Calculated properties

We ran a mean-field microkinetic model on r2SCAN+rVV10//rev-vdW-DF2 (worse than guessing on published processes) on thermally driven atomic layer deposition of TiSi₂ on TiSi₂(111) (C54 phase, Si termination) with the TiBr₄ half-cycle followed by the SiH₃CH₃ half-cycle (doses: 10 Pa for 2 s then 100 Pa for 10 s, with 5 s purges) (remark: this model missed its lab check; saturation is unsure, as dense layers rebuild the surface; no growth of TiSi2, with solid SiC favoured; that may be false, as this functional puts deposition too far uphill) and found that its net Si growth per cycle (100 °C) is 0.00 atoms/nm² and its net Ti growth per cycle (100 °C) is 0.00 atoms/nm². When thermal ALD of TaSi2 on Si-terminated TaSi2(10-12) from TaI5, then Si3H8 (doses: 10 Pa for 2 s then 100 Pa for 10 s, with 5 s purges) is calculated with a mean-field microkinetic model on rev-vdW-DF2 (worse than guessing on published processes) (remark: this model missed its lab check; growth from the precursor alone may be false; whether it grows is reversed if a metal atom can join or leave the film with one halogen; saturation is unsure, as dense layers rebuild the surface; no growth of TaSi2; that may be false, as this functional puts deposition too far uphill; the outcome rests on a by-product's vapour pressure, which is very unsure), the net Si growth per cycle (200 °C) is 0.00 atoms/nm² and the net Ta growth per cycle (200 °C) is 0.00 atoms/nm². We ran a mean-field microkinetic model on rev-vdW-DF2 (worse than guessing on published processes) on thermal ALD of WSi₂ on the Si-terminated (112) face of WSi₂ in its tetragonal structure (WCl₆ pulse, then SiH₄ pulse, then H₂ pulse) (doses: 10 Pa for 2 s then 100 Pa for 10 s then 100 Pa for 10 s, with 5 s purges) (remark: this model missed its lab check; some by-products' volatility is assumed; whether it grows is reversed if a metal atom can join or leave the film with one halogen; saturation is unsure, as dense layers rebuild the surface; no growth of WSi2; that may be false, as this functional puts deposition too far uphill) and found that its net Si growth per cycle (200 °C) is 0.00 atoms/nm² and its net W growth per cycle (200 °C) is 0.00 atoms/nm².